First-principles data

| Crystal | Symmetry | Theory | Remark | Energy of mixing from SiC and SiGe in the F-43m structure [meV/atom] |
|---|---|---|---|---|
| CGeSi2 | #115 | DFT-HSE06 | doubtful: the cell and its end members may not have kept one structure | 468.9 |